Simulation summary

| Crystal | Case | Functional | Remark | Mean d(cation–F) for 1-coordinate F at the surface [Å] | Average Bader charge of surface F bonded to 1 cation [e] | Average surface M–O_2c bond length [Å] | Average Bader charge of surface O_2c [e] | Average surface M–O_3c bond length [Å] | Average Bader charge of surface O_3c [e] |
|---|---|---|---|---|---|---|---|---|---|
| suspended 5-cation-layer-thick membrane cut parallel to the (110) plane of polar orthorhombic HfO2 (Pmn2_1) | planes indexed using lattice constants 3.4, 5.1, 3.8 Å, after adsorption of 1 HF on each face of the 47 Å² cell | r2SCAN+rVV10 | not checked against measurements | 1.96 | -0.73 | 2.04 | -1.30 | 2.14 | -1.32 |